Computed values

* Mg3La2Pd2, (100) slab, ~14 Å thick, indexed on the ordered crystal's axes: HSE06 work function 2.9 eV
* Ta2Te8ICl [#1]: PET-OMAD-S+D3(BJ) (machine-learned potential) energy of formation -0.3 eV per atom
* CeTeCl, (001) slab, slab thickness of about 8 Å: HSE06 net moment 0.3 μB per atom
* MoN [#156], ruthenium at the molybdenum position, on 1 of 18 sublattice sites: HSE06 (remark: doubtful: it includes the strain energy of another functional's geometry) substitution energy 1.2 eV
* W2S2SeTe [#156], arsenic at the tellurium position (site 2 of 2), on 1 of 6 sublattice sites: r²SCAN+rVV10 substitution energy 0.2 eV
* VCr3Fe10 [#38]: MACE-MPA-0 (machine-learned potential) shear modulus (Hill average) 88.71 GPa, Young's modulus (Hill average) 226.0 GPa, highest zone-centre vibration of the computed cell 248.6 cm⁻¹, energy of mixing from Cr2Fe5 and V2Fe5 in the I4/mmm structure -2.223 meV/atom, Poisson's ratio (Hill average) 0.274, longitudinal speed of sound in a polycrystal 6.114 km/s
* L12 CrPt3 (111) surface, 6.7 Å slab: HSE06 (remark: doubtful: it includes the strain energy of another functional's geometry) surface energy 1.7 J/m²
* CoNiCu3 [#107]: LDA (remark: doubtful: it includes the strain energy of another functional's geometry) energy of formation 0.1 eV per atom
* Nb2CSb (11-20) surface [#166], 11.4 Å slab: PBEsol work function 4.0 eV
* Fe3Pt2Pd [P2/m], (001) surface, 6.5 Å film: PBEsol mean distance to the nearest neighbour 2.600 Å, distance between the film's outermost nuclei 4.285 Å, shortest distance between two atoms 2.592 Å
* ScTiIrNi [F-43m], (110) surface, 4.4 Å film: r2SCAN surface energy 1.5 J/m²
* Sr3As2 (010) surface [#71], 11.9 Å slab: HSE06 calculated band gap 0.8 eV
* MgHgSe2 [#8]: r2SCAN volume 28 Å³ per atom
* RbH4VO2F4 [#15], neutral hydrogen-site vacancy (site 2 of 2), calculated in a cell of 24 atoms: HSE06 calculated gap between filled and empty levels 2.309 eV, net spin moment of the cell 3 μB, largest spin moment on one atom 1.600 μB
* Sc4GeO8 (110) surface [#12], 8.9 Å slab: HSE06 calculated smallest direct gap 5.037 eV
* Ag2SnSb [#11], neutral silver-site vacancy (site 2 of 2), calculated in a cell of 32 atoms: PBEsol density of states within about 0.4 eV of the Fermi level 0.378 states/eV per atom